DFT results

PET-OMAD-S (machine-learned potential) gives a neutral Se vacancy (site 2 of 3) in Ca4MgSe5 (R-3m) (40-atom cell, from the pure elements) an E_f of 4.5 eV.